{"formula": "hafnon (hafnium silicate)", "case": "P_{Si}–Ti_{Hf}, in its lowest form at each charge", "xc": "r2SCAN meta-GGA", "remark": "not checked against measurements", "lowest eigenvalue of the elastic dipole tensor in charge state +1, with the Fermi level at the VBM (positive for lattice expansion) [eV]": -12.2, "middle eigenvalue of the elastic dipole tensor, charge state +1, EF at the valence band maximum (positive for lattice expansion) [eV]": -12.1, "maximum eigenvalue of the elastic dipole tensor Pij for q = +1 and EF = E_VBM (positive = expansive) [eV]": -11.7}
{"formula": "TiN(001)/a-Al2O3/TiN(001) stack with 5.2 extra O atoms per nm²", "case": "O atom (bonded to 3 Al at 1.73 to 1.90 Å; 2.8 Å from the defect's centre; 3.5 Å into the amorphous Al2O3 from the electrode's outer plane) at interstitial O (1.7 Å into the amorphous Al2O3 from the electrode's outer plane) in a stack", "xc": "r2SCAN ΔSCF", "remark": "atoms' shifts narrowly missed their lab check; one small model of the interface; the stack has a lower, rebuilt form; includes a wider rearrangement of the stack; atoms move off their sites; the oxide's binding energies are probably too high", "Fermi-level-referenced O 1s binding energy (calibrated with one measured line) [eV]": 530.51}
{"formula": "(NH2 + H)/AlN(10-10) (one Al-NH2 bond per top Al, one N-H bond per top N)", "case": "surface N atom (bonded to 2 H and Al, and to Al of the adsorbate; donating 2 H bonds to N; 0.1 Å above the adsorbate-free surface's top heavy atom) beside intact adsorbed AlMe3, coverage 1.08 per nm²", "xc": "HSE06 ΔSCF on r2SCAN+rVV10 geometries", "remark": "its lab check passed, but had no case like this", "N 1s core-level binding energy (CLBE, from the surface's pre-adsorption vacuum level, aligned to one measured peak) [eV]": 402.81, "N 1s CLS relative to the substrate component [eV]": 1.87}
{"formula": "GaN(10-10), with one NH2 on each top Ga and one H on each top N", "case": "gain peak (mostly the umbrella of CH3 bonded to Si) in the infrared difference spectrum (after less before, reacting groups only, field normal to the surface, 20 cm-1 line width) of the step N-H* + SiMe3(NMe2) → N-SiMe3* + HNMe2, 1.0 nm² cell", "xc": "r2SCAN+rVV10", "remark": "not checked against measurements; the product may have lower forms", "IR intensity gained per cell (single-line equivalent at equal height) [km/mol]": 16}
{"formula": "polar orthorhombic (Pca21) HfO2 with Sr on 6.25% of the cation sites and compensating vacancies on 3.12% of the O sites", "case": "(001) film at -2% biaxial strain, one quasi-random Hf30Sr2O62 cell, uniform polarization reversal with the polar and spacer layers swapping roles", "xc": "r2SCAN meta-GGA", "remark": "the same calculation in r2SCAN+rVV10 missed its lab check; real films switch at far lower fields", "intrinsic coercive field for forward switching, from the steepest slope of the energy path [MV/cm]": 10.4, "intrinsic coercive field from the maximum slope of the switching path, backward [MV/cm]": 3.8}
{"formula": "non-crystalline In-Zn oxide of metal composition In:Zn = 5:1", "case": "O atom (neighbours In at 1.99 Å (which has 5 O), In at 2.07 Å (5 O), In at 2.11 Å (5 O)), defect-free, quenched sample 2, 1 eV broadening, energy scale calibrated to ZnO's measured peak", "xc": "r2SCAN with a full core hole", "remark": "such values missed their lab check; a learned potential made the glass", "O K-edge NEXAFS peak position (5th of 5) [eV]": 544.9}
{"formula": "amorphous 1:2:1 indium-gallium-zinc oxide", "case": "O atom (bonded to 1 In and 2 Ga at 1.83 to 2.24 Å), defect-free, quenched sample 8", "xc": "HSE06 on r2SCAN geometries", "remark": "such values missed their lab check; a learned potential made the glass", "electric quadrupole coupling constant C_Q of the O-17 nucleus [MHz]": 5.67}
{"formula": "antipolar o-Hf0.5Zr0.5O2 (Pbca)", "case": "clamped to the polar phase's (011) plane at -3% biaxial strain, in its own lowest orientation, one quasi-random Hf16Zr16O64 cell", "xc": "r2SCAN+rVV10", "remark": "not checked against measurements", "pseudocubic short-axis length [Å]": 5.025, "median of the three pseudocubic lattice parameters [Å]": 5.052, "longest pseudocubic lattice parameter [Å]": 5.093}
{"formula": "(0001)-oriented wurtzite-phase ZnO, surface-hydroxylated to 5.6 bridging OH groups/nm²", "case": "surface O atom (bonded to H and Zn, and to In of the adsorbate; donating an H bond to O; 0.5 Å above the adsorbate-free surface's top heavy atom) beside the adsorbed product of the step O-InMe(dmp)* + H2O → O-In(OH)(dmp)* + CH4 (earlier: InMe2(dmp) binds at O-H and loses Me as CH4; dmp = 3-dimethylaminopropyl), coverage 0.92 per nm²", "xc": "r2SCAN on r2SCAN+rVV10 geometries", "remark": "the slab has an unscreened polarization field; the product may have lower forms", "ground-state QTAIM charge of O [e]": -1.34, "net Bader charge of the core-ionized oxygen atom, core-hole charge included [e]": -0.91}
{"formula": "ferroelectric strontium bismuth tantalate", "case": "point defect Ga_{Ta}", "xc": "r2SCAN meta-GGA", "no. of unpaired electrons for defect charge +1": 1, "no. of unpaired electrons for defect charge -2": 0.0}
{"formula": "non-crystalline In-Zn oxide of metal composition In:Zn = 1:3", "case": "O atom (bonded to 4 Zn; 3.70 Å from the defect) at interstitial H (charge -1; as a hydroxyl; nearest metals In at 2.4 Å, In at 2.5 Å, Zn at 2.6 Å, Zn at 2.8 Å and In at 3.0 Å)", "xc": "HSE06 on r2SCAN geometries", "remark": "such values missed their lab check; a learned potential made the glass; it may ionize in a larger cell; metals trap two of the electrons, and in HSE06 such forms are almost never as stable as charge +1", "electric quadrupole coupling constant C_Q of the O-17 nucleus [MHz]": 3.25}
{"formula": "Rh(111) (clean surface)", "case": "ordered monolayer of the alkyne C12H5F17 (R-C≡CH → RCC* + ½ H2, R = 1H,1H,2H,2H-perfluorodecyl)", "xc": "rev-vdW-DF2", "remark": "not checked against measurements; a small difference, which magnifies errors", "ΔE per added molecule (2.30 → 2.68 molecules/nm², ΔE < 0 favorable) [eV]": -3.0, "ΔE per added molecule (2.68 → 3.22 molecules/nm², ΔE < 0 favorable) [eV]": -2.5}
{"formula": "charge-compensated Sr-doped tetragonal Hf0.25Zr0.75O2 (P42/nmc) with Sr on 6.25% of cation sites and vacancies on 3.12% of O sites", "case": "stress-free, one quasi-random Zr23Hf7Sr2O62 cell", "xc": "r2SCAN+rVV10", "remark": "the tetragonal cell is distorted, and is tetragonal only on average; nearer to cubic than to tetragonal", "effective coordination number around Sr": 8.1, "mean bond length around Sr [Å]": 2.529, "effective coordination number around Zr": 6.8, "mean bond length around Zr [Å]": 2.154, "effective coordination number around Hf": 6.5, "mean bond length around Hf [Å]": 2.127}
{"formula": "magnesium diffusing along a symmetric Σ3 (111)[1-10] tilt boundary in FCC copper", "xc": "RPBE", "remark": "the same calculation in r2SCAN missed its lab check", "activation energy for migration of the Mg–vacancy pair on Cu sites along [1-10] [eV]": 0.64, "activation energy for migration of the Mg–vacancy pair on Cu sites along [11-2] [eV]": 0.64}
{"formula": "SiO2(101) (α-cristobalite, single SiOH: 4.9 nm⁻²)", "case": "surface O atom (bonded to Si, and to Si of the adsorbate; 0.1 Å above the adsorbate-free surface's top heavy atom) beside the adsorbed product of the step O-SiH2(SiH3)* + O3 → O-SiH(SiH3)(OOOH)* (earlier: Si3H8 binds at O-H and loses SiH3 as SiH4), coverage 0.61 per nm²", "xc": "PBEsol ΔSCF on r2SCAN+rVV10 geometries", "remark": "its lab check passed, but had no case like this; the product may have lower forms", "O 1s core-level binding energy (CLBE, from the surface's pre-adsorption vacuum level, aligned to one measured peak) [eV]": 537.78, "O 1s CLS relative to the substrate component [eV]": -0.16}
{"formula": "individual In adatom at the Au(111) B-step with triangular microfacets", "xc": "transition-state theory on RPBE with r2SCAN+rVV10's prefactor", "remark": "the same calculation in r2SCAN+rVV10 missed its lab check on barriers; the prefactor is assumed, and may be tenfold off", "exchange rate per path for step descent at 25 °C [s⁻¹]": 2e+08, "exchange rate per path for step descent at 100 °C [s⁻¹]": 1.1e+09, "exchange rate per path for step descent at 250 °C [s⁻¹]": 8.2e+09, "exchange rate per path for step descent at 400 °C [s⁻¹]": 2.5e+10}
{"formula": "amorphous 3:1:1 indium-gallium-zinc oxide", "case": "O atom (bonded to 2 In and 1 Ga; 3.95 Å from the defect) at an O vacancy with one H 2.2 Å away (charge -1; as H on metal; the missing O was bonded to 4 In; the metals nearest to the vacant site are In at 1.8 Å, In at 2.0 Å, In at 2.4 Å, In at 2.6 Å and In at 3.7 Å)", "xc": "HSE06 on r2SCAN geometries", "remark": "such values missed their lab check; a learned potential made the glass; it may ionize in a larger cell; metals trap two of the electrons, and in HSE06 such forms are almost never as stable as charge +1", "electric quadrupole coupling constant C_Q of the O-17 nucleus [MHz]": 5.27}
{"formula": "V_Al + 3 H near the a-Al2O3/a-InGaZnO4 interface", "case": "1.8 Å into the amorphous Al2O3 from interface 1", "xc": "HSE06 hybrid DFT", "remark": "one site in one model; shallow levels aren't counted", "stable charge state across the a-InGaZnO4 band gap [e]": 0.00}
{"formula": "rhodium silicide", "sg": "Pnma, No. 62", "case": "gold diffusion by exchange with a vacancy, on Rh's site, paired with a vacancy of Rh, axes b < a < c, rich limits set by the pure elements or spontaneous vacancies, ignoring other compounds", "xc": "RPBE on r2SCAN geometries", "remark": "the same calculation in r2SCAN missed its lab check; an upper bound; diffusion in real samples may be far faster", "activation energy of diffusion with equilibrium vacancies, Rh-rich [eV]": 5.19, "activation energy of diffusion with equilibrium vacancies, Si-rich [eV]": 3.61}
{"formula": "non-crystalline Ga-Zn oxide of metal composition Ga:Zn = 2:1", "case": "O atom (bonded to 3 Ga; to 2 Ga and 1 Zn without the defect; 3.57 Å from the defect) at an O vacancy holding one H (charge +1; as H on metal; the missing O was bonded to 2 Ga and 1 Zn; nearest metals Ga at 1.7 Å, Zn at 3.0 Å, Ga at 3.0 Å, Ga at 3.2 Å and Ga at 3.5 Å)", "xc": "r2SCAN meta-GGA", "remark": "such values missed their lab check; a learned potential made the glass; includes a lasting rearrangement of the glass", "electric quadrupole coupling constant C_Q of the O-17 nucleus [MHz]": 5.26, "asymmetry parameter η of the electric field gradient tensor": 0.48}
{"formula": "wurtzite AlN with Mg on 16.7% of the cation sites and Zr on 16.7% of the cation sites", "case": "(0001) film at -2% biaxial strain, one quasi-random Al32Mg8Zr8N48 cell, uniform polarization reversal through the layered hexagonal structure", "xc": "r2SCAN+rVV10", "remark": "not checked against measurements", "ΔEsw (switching barrier) [meV per formula unit]": 396.4, "reaction energy of polarization switching, E_final − E_initial, without dopant rearrangement [meV per formula unit]": -5.6, "half the switched polarization along c [μC cm⁻²]": 126.9}
{"formula": "rock-salt MgO:(B,N) with 2 B_Mg and 2 N_O in 16 formula units", "case": "lowest arrangement found, stress-free, space group Cc, pseudocubic axes a ≤ b ≤ c", "xc": "PBEsol on r2SCAN+rVV10 geometries", "remark": "not checked against measurements; the rock-salt cell is probably only metastable", "average Born effective charge of Mg along the a axis [e]": 1.99, "site-averaged b-axis Born effective charge of magnesium [e]": 1.97, "site-averaged BEC of Mg along c [e]": 1.97, "average Born effective charge of B along the a axis [e]": 1.73, "site-averaged b-axis Born effective charge of boron [e]": 2.21, "site-averaged BEC of B along c [e]": 2.04}
{"formula": "β-gallium oxide", "case": "point defect Au_{i}", "xc": "r2SCAN meta-GGA", "minimum Au–O interatomic distance in charge state -1 [Å]": 2.30}
{"formula": "atomic H adsorbed on Si-terminated TaSi2(10-12) precovered with 3.9 N(CH3)2 per nm²", "case": "1.53 nm² cell", "xc": "rev-vdW-DF2", "remark": "the surface itself rearranges", "total net Bader charge summed over the adsorbate atoms [e]": -0.51, "adsorption-induced work function shift Δφ [eV]": -0.05, "highest unscaled harmonic adsorbate frequency ω_max [cm^-1]": 1293}
{"formula": "Mo2C", "sg": "Pbcn", "case": "interstitial F, most stable site, F taken from F2 gas", "xc": "PBEsol on rescaled r2SCAN geometries", "remark": "not checked against measurements", "dissolution energy neglecting zero-point vibrations [eV]": 0.83, "solution energy including r2SCAN zero-point energy [eV]": 0.86}
{"formula": "the gas-phase ligand exchange RuOF4 + SiH2I2 → RuOF3I + SiH2FI", "xc": "CCSD(T)//ωB97X-D3(BJ)", "remark": "not checked against measurements", "enthalpy of reaction at 298 K [kJ/mol]": -145.4}
{"formula": "nickel disilicide", "sg": "Fm-3m, No. 225", "case": "molybdenum diffusion by exchange with a vacancy, on Ni's site, paired with a vacancy of Ni", "xc": "r2SCAN meta-GGA", "Bader charge on Mo in the most stable configuration [e]": -0.25, "magnetic moment of Mo in the lowest-energy state [μ_B]": 0, "defect-induced volume change upon relaxation, lowest-energy state [Å^3]": 2.0, "shortest Mo–Si interatomic distance in the most stable configuration [Å]": 2.42}
{"formula": "the intermediate in the aqueous oxidation of the Si-Ge bond of Si(GeH3)(SiH3)(OH)-GeH3 (a cluster model of SiGe) by peracetic acid", "case": "3 further explicit waters, etchant at 1 mol/L, multistep oxidation; at this point: adduct", "xc": "ωB97M-V/SMD//B3LYP-D4", "Wiberg bond index of the Si–Ge bond to the leaving group": 0.87, "IAO charge on the central Si atom [e]": 0.80, "intrinsic atomic orbital (IAO) charge of the departing germanium [e]": 0.16}
{"formula": "Ta(NtBu)(NEt2)3 adsorbed on bare GaAs(110)", "case": "coverage 0.55 per nm², intact", "xc": "HSE06-D3//r2SCAN+rVV10", "remark": "the same calculation in r2SCAN+rVV10 missed its lab check", "electronic adsorption energy ΔE_ads, exothermic negative [eV]": -1.78}
{"formula": "amorphous 2:1:2 indium-gallium-zinc oxide", "case": "O atom (bonded to 3 In and 1 Zn; 3.64 Å from the defect) at an O vacancy holding two H (charge +2; as one H on metal and a hydroxyl; the missing O was bonded to 2 In and 1 Zn; nearest metals In at 1.8 Å, Zn at 2.5 Å, Zn at 2.7 Å, In at 2.8 Å and Zn at 3.2 Å)", "xc": "r2SCAN meta-GGA", "remark": "such values missed their lab check; a learned potential made the glass; the structure isn't a minimum in HSE06; includes a lasting rearrangement of the glass", "electric quadrupole coupling constant C_Q of the O-17 nucleus [MHz]": 1.24, "asymmetry parameter η of the electric field gradient tensor": 0.52}
{"formula": "amorphous 3:2:1 indium-gallium-zinc oxide", "case": "Ga atom (bonded to 5 O; 2.54 Å from the defect) at an O vacancy (charge +2; the missing O was bonded to 1 In, 1 Ga and 2 Zn; nearest metals In at 2.2 Å, Zn at 2.3 Å, Ga at 2.5 Å, Zn at 2.6 Å and In at 3.6 Å)", "xc": "r2SCAN meta-GGA", "remark": "not checked against measurements; a learned potential made the glass; includes a lasting rearrangement of the glass; without the cell's charged background, about 0.2 eV higher per unit of positive charge; with the core hole its sign may differ", "initial-state contribution to the Ga 1s binding energy shift from the average over Ga atoms in the defect-free film [eV]": 0.70, "initial-state Ga 1s core-level binding energy shift relative to the same atom in the defect-free structure [eV]": 0.23}
{"formula": "MgZnO2 (Pmc2₁) with 12.5% Nb substitution for Mg (2.6×10²¹ cm⁻³)", "case": "ordered alloy, periodic array of neutral dopants, at the undoped r2SCAN lattice, no spin-orbit coupling", "xc": "LAK on r2SCAN geometries", "remark": "not checked against measurements", "Fermi level referenced to the CBM in the charged, jellium-compensated undoped cell with as many conduction electrons [eV]": 1.561}